Simulation summary

At the r2SCAN+rVV10//rev-vdW-DF2 level, the reaction C2* → 2 C* on Mo(110) precovered with 10.7 O per nm² (1.12 nm² cell) (remark: not checked against measurements; the layer rearranges into a higher form than its reference, and a lower one may exist; the layer has a lower arrangement that the search missed) shows a ΔE of reaction with adsorbates at infinite separation of -1.60 eV. At the rev-vdW-DF2 level, CH3N(CH2)CH3(a) → CH3N(CH)CH3(a) + H(a) on the Ru(0001) facet (remark: not checked against measurements) shows a ΔE of reaction with adsorbates at infinite separation of -0.25 eV.